{"formula": "AuBO2", "sg": "Fmmm", "xc": "N12", "volume [A^3/atom]": 13.9}
{"formula": "ordered ZnS0.8Te0.2", "sg": "I-4", "xc": "r²SCAN", "remark": "without LO-TO splitting", "highest-frequency Γ mode without LO–TO splitting [1/cm]": 324}
{"formula": "NbTiGeSi3", "sg": "C2", "xc": "HISS", "DOS within ~0.2 eV of EF [states/eV per atom]": 0.179}
{"formula": "Ag2In2SeS3", "sg": "Pm", "xc": "r²SCAN", "volumetric mass density [g/cm3]": 4.991, "mean nearest-neighbour (NN) spacing [Å]": 2.464, "unit cell dimension a [Å]": 5.823, "unit cell dimension b [Å]": 4.212, "lattice constant c [Å]": 8.418, "conventional unit-cell parameter β [degrees]": 90.26}